r²SCAN+rVV10 gives La6NiTe2 [P-62m] a logarithmic volume derivative of the magnetic moment of 6.97 and a bulk modulus of 46.0 GPa.

DFT-r2SCAN predicts that SrRu2Zn2C [P4/mmm] has an absorption cross section per unit volume of a small sphere in water from 400 to 700 nm of 15 μm²/μm³ and an absorption cross section per unit volume of a small sphere in water from 700 to 1350 nm of 8.9 μm²/μm³.

r²SCAN+U predicts that Cl6Cu9O14Se4 [P1] has a mean Bader atomic volume of copper of 11.0 Å^3, a mean Bader atomic volume of selenium of 16.5 Å^3, a mean Bader atomic volume of chlorine of 30.2 Å^3 and a mean Bader atomic volume of oxygen of 13.2 Å^3.

DFT-r2SCAN gives Al4TaZr [F-43m] a Fermi-level density of states g(EF) in the presence of SOC of 0.38 per eV per atom and a cohesion energy calculated with SO coupling of 4.99 eV per atom.

r²SCAN+rVV10 predicts that zinc indium selenide [P3m1] has an average net Bader charge per Zn atom of 0.82 e, an average net Bader charge per In atom of 1.17 e and an average net Bader charge per Se atom of -0.79 e.

DFT-r2SCAN gives Al2Zn17 [R-3m] a maximum ρλ over the transport axes of 15.1 ×10⁻¹⁶ Ω m².

DFT-r2SCAN gives Hf4InSn [Cmmm] a colour parameter L* of 79, a CIELAB a* of 2, a color parameter b* of 5 and a metric chroma C*ab of 6.

DFT-r2SCAN predicts that NbPTa [Pnma] has a principal EFG component Vzz at the Ta site of -7.32 ×10²¹ V/m², an EFG asymmetry parameter η at the Ta site of 0.57, a magnitude of e²qQ/h at the Ta site of 561 MHz, a highest NQR transition frequency for Ta of 116 MHz, a principal EFG component Vzz at the Nb site of -1.10 ×10²¹ V/m² and an EFG asymmetry parameter η at the Nb site of 0.22.